VCoNi2 (No. 123)
functional: RPA@PBEsol
remark: doubtful: it includes the strain energy of another functional's geometry
excess enthalpy over a mechanical mixture of Pm-3m VCo3 and Pm-3m VNi3: -16.92 meV per atom